Crystal & Symmetry & System & Theory & Calculated bandgap [eV] & expt. \\
\hline
ordered Cs0.5Rb0.5Se & Pmc2_1, #26 & constrained to the CsRbTe2 lattice & optB88-vdW & 1.2 & - \\
N1 Zn2 & Pnnm, #58 & constrained to the Co2N lattice & r²SCAN & 0.0 & - \\
ordered PdTeI0.5Br1.5 & Pm, #6 & - & HLE17 & 0.3 & - \\
At2 Cl2 Cs2 Pb1 & I4/mmm, #139 & under 6 GPa & HSE12s & 2.4 & - \\
Ag2 Mg1 Si1 Te4 & I-42m, #121 & under biaxial strain of -3% in the (100) plane & HSE & 1.3 & - \\
zirconium disilicide & Cmcm, #63 & -1.5% [100] uniaxial strain & GGA-PBEsol & 0.0 & unstrained ZrSi2 (Cmcm): band gap = 0 eV (metallic, no gap) \\
As2 B1 Rb3 & C2/c, #15 & - & GLLB-SC & 3.5 & - \\
H4 Pt1 Sr1 & Immm, #71 & constrained to the CaPtH4 lattice & OFR2 & 1.3 & - \\
Mo3 Ru1 & P4/mmm, #123 & constrained to the Ta3Ru lattice & revTPSS & 0.0 & unstrained Mo3 Ru1 (A15, Pm-3n): band gap = 0 eV (a metal, no gap) \\
Cu1 H6 Ir1 K2 & P-3m1, #164 & under biaxial strain of -0.5% in the (0001) plane & vdW-DF-cx & 1.9 & - \\
As1 Ge1 Te2 Zr2 & P-4m2, #115 & - & HSE06+D3(BJ) & 0.0 & - \\
Cd3PbSeTe3 & R3m & - & HSE & 1.4 & - \\